Computed values

| Compound | Symmetry | Functional | Density [g/cm³] | Energy above competing phases [meV/atom] | Cohesive energy [eV/atom] |
|---|---|---|---|---|---|
| tetragonal Sr4Bi2O | I4/mmm, #139 | DFT (r2SCAN) | 5.88 | -78 | 3.80 |